crystal  case  theory  remark  E_top − E_top(clean surface) for the proposed reaction path, both vs. gas phase [eV]
the reaction RhF4* → RhF3* + F* on Al/Rh-terminated RhAl(110) precovered with 7.9 C per nm²  1.01 nm² cell  RPBE//rev-vdW-DF2  the layer has a lower arrangement that the search missed; the surface itself rearranges; counts from the reactant's rearranged layer; may include a further rebuilding of the surface; the layer is metastable; no saddle was found on the path; further bonds break past the saddle  -2.58